Within r2SCAN, HfNb2Au9 intermetallic (No. 164) (keeping the Nb2VAu9 lattice) (remark: doubtful: a missing or small moment may come from starting with too little spin, or none; without LO-TO splitting) is found to have a highest phonon wavenumber at q = 0 (without LO–TO splitting) of 149 cm^-1.